DFT results

At the r2SCAN level, Nb$_{2}$SeTi$_{6}$ in P-62m shows a net spin moment of 0.00 μB per atom.
At the r2SCAN level, Al$_{2}$CaS$_{4}$ in I-4 shows a net spin moment of 0.00 μB per atom.
According to r2SCAN, AgBiP$_{2}$Se$_{6}$ in R-3 has a net spin moment of 0.00 μB per atom.
At the r2SCAN level, BrLiO$_{3}$ in R3m shows a net spin moment of 0.00 μB per atom.
At the r2SCAN+U level, CoMn2Br6 in Pnnm shows a net spin moment of 0.00 μB per atom.
According to r2SCAN, CsFeTe$_{2}$Ti$_{2}$ in P4/mmm (remark: the magnetic order is undecided) has a net spin moment of 0.07 μB per atom.
At the r2SCAN level, AuCuSn$_{2}$ in P-3m1 shows a net spin moment of 0.00 μB per atom.
At the r2SCAN+U level, Zr8Mo4O15(O2)(PO4)8 in P1 shows a net spin moment of 0.00 μB per atom.
According to r2SCAN+rVV10, Cl$_{5}$KPdTl$_{2}$ in P4/mmm has a net spin moment of 0.00 μB per atom.
At the r2SCAN level, EuTcH8 in Amm2 shows a net spin moment of 0.08 μB per atom.
According to r2SCAN, CsTiF4 in P4/mmm has a net spin moment of 0.00 μB per atom.
According to r2SCAN+D4, H$_{6}$SeSi$_{2}$ in P4$_{2}$nm has a net spin moment of 0.00 μB per atom.
At the r2SCAN level, BPS$_{3}$ in P2$_{1}$3 shows a net spin moment of 0.00 μB per atom.
According to r2SCAN+rVV10, BaFeGaO$_{4}$ in C2 has a net spin moment of 0.00 μB per atom.
At the r2SCAN+rVV10 level, Rb3AuS in P63/mmc shows a net spin moment of 0.00 μB per atom.
According to r2SCAN, BNi$_{3}$Si$_{2}$Ti$_{3}$ in P-62m has a net spin moment of 0.00 μB per atom.